DFT results

* C3H8ClNO2 in P212121, #19: r²SCAN+rVV10 shifted to the HSE06 gap static refractive index n(0) 1.54, ion-clamped dielectric constant 2.37, 589 nm refractive index 1.55, birefringence in the long-wavelength limit 0.018, optical anisotropy Δn (589 nm) 0.019, constringence 59